Simulation summary

GLLB-SC gives Sb2AsPO10 (space group C2) a calculated energy band gap of 4.38 eV.

GGA-PBE predicts that a two-dimensional structure of BiSb3Se2Te4 has a calculated energy band gap of 0.66 eV.

PBE0 predicts that CdZnTe2 (space group P-4m2) has a calculated energy band gap of 2.43 eV.

DFT-LDA gives SnMo2ReS8 (space group P3m1) a calculated energy band gap of 0.00 eV.

HSE predicts that alpha-Bi2SeO5 (-1.5% biaxial strain parallel to (100)) has a calculated energy band gap of 4.00 eV.

rVV10 predicts that Mn2SbPSe6 (space group R3) (+2.4% biaxial strain parallel to (0001)) has a calculated energy band gap of 0.00 eV.

GGA-PBE gives IrWO5 (space group Amm2) (-1% strain applied along the [010] axis) a calculated energy band gap of 0.00 eV.

r²SCAN predicts that HfMoSi2C4 (space group P3m1) (-1% biaxial strain parallel to (0001)) has a calculated energy band gap of 0.00 eV.

DFT-LDA predicts that Li2ScTa (space group Pmm2) (+1.5% strain applied along the [100] axis) has a calculated energy band gap of 0.00 eV.

GGA-PBEsol predicts that forsterite (Mg2SiO4) (space group Pnma) (+1.5% uniaxial strain along [100]) has a calculated energy band gap of 4.73 eV. Measurements on unstrained Mg2SiO4 (forsterite, Pnma) find an optical gap of 7.5 eV (single crystal, onset of absorption, possibly excitonic, band gap may be higher, optical transmission).

HSE gives YbMg2Sb2 (space group P-3m1) (+1.5% (0001) biaxial strain, out-of-plane dimension fixed) (remark: 4f levels left out) a calculated energy band gap of 1.08 eV.

HSE06@PBE gives Ca6CP2Te (space group P4/mmm) a calculated energy band gap of 0.57 eV.